First-principles data

Compound  System  Method  Remark  RA_doped − RA_clean [fΩ m²]  Specific resistance (resistance × area) [fΩ m²]  Average probability of electron reflection [%]  Landauer conductance per unit area [×10¹⁵ S/m²]
S substituting for Sc at the Σ3 (112)[1-10] symmetric tilt grain boundary in L12 Al3Sc  1.22 solute atoms per nm²  LAK + Landauer transport  the same calculation in r2SCAN missed its lab check on pure metals' clean boundaries; may not be converged  0.21  1.99  52.7  0.2654